Calculated properties

With DFT-HSE06, we obtain for the (11$\bar{2}$0) facet of Y$_3$MnGaS$_7$ [P6$_3$] (Y termination above YS$_2$, from the bulk band edges) an ionization energy of 4.73 eV.
With DFT-r2SCAN, we obtain for the (10-10) surface of BiAlIrO6 [P-31c] (ending in half a plane of Bi2O4 over AlIr) a Bi surface-atom displacement along the outward normal, referenced to the slab center of -0.14 Å.